Calculated properties

Zr2Co3Si4 [Cmce, #64], (110)-oriented surface, 7.2 Å thick film | DFT (PBEsol) | calculated E_gap 0.0 eV
SrAl2Ge2O8 [P-3] | sX-LDA | calculated E_gap 5.4 eV
La2Ni2AsP [P-6m2, #187], (11-20)-oriented surface, 8.1 Å thick film | vdW-DF-C09 | calculated E_gap 0.0 eV
TiCo3Al2 [P4/mmm, #123], (110)-oriented surface, 8.2 Å thick film | DFT-LDA | calculated E_gap 0.0 eV